DFT results

PBEsol gives rutile TiO$_{2}$–SnO$_{2}$ with (110) superlattice ordering (alternating 2 and 2 cation planes, zero stress) (remark: not checked against measurements) a total energy minus that of 0.5 rutile TiO$_{2}$ and 0.5 rutile SnO$_{2}$ combined of 94.3 meV per formula unit.